one N2 molecule on free-standing monolayer h-BN with a triangular 16-atom hole (ten B and six N) whose 12 rim atoms are replaced by O (relaxed defect has inequivalent sides, one taken as the top) was studied in RPBE-D3(0) on r2SCAN+rVV10 geometries (remark: r2SCAN+rVV10 missed its lab check on the few such cases measured), where its adsorption energy (in its physisorption well on the way in from above, negative if bound) equals -0.143 eV.
Within RPBE on rescaled rev-vdW-DF2 geometries, P* on Ir(100) (1.7 phosphorus atoms per square nanometre, energetically most favourable site) (remark: the same calculation in rev-vdW-DF2 missed its lab check on pure metals; the real surface reconstructs, unlike this one; not fully relaxed) is found to have a phosphorus adsorption energy ΔE_ads referenced to PH3(g) − 3/2 H2(g) (negative values are exothermic) of -2.62 eV.
Within BEEF-vdW on rescaled rev-vdW-DF2 geometries, atomic B on the Si-terminated hexagonal MoSi2(10-11) surface (1.4 boron atoms per square nanometre, energetically most favourable site) (remark: the same calculation in rev-vdW-DF2 missed its lab check on pure metals) is found to have a boron adsorption energy ΔE_ads referenced to BH3(g) − 3/2 H2(g) (negative values are exothermic) of -0.76 eV.
an adsorbed B atom on Al3Ti(110) with Al termination (1.4 boron atoms per square nanometre, energetically most favourable site) was studied in rev-vdW-DF2 (remark: this method missed its lab check on pure metals), where its boron adsorption energy ΔE_ads referenced to BH3(g) − 3/2 H2(g) (negative values are exothermic) equals 0.26 eV.
Within rev-vdW-DF2//r2SCAN+rVV10, the reaction P2(g) → P2* (adsorption of a growth species) on clean GaP(110) (1.25 nm² cell) (remark: not checked against measurements) is found to have an adsorption energy (negative = exothermic) of -1.15 eV.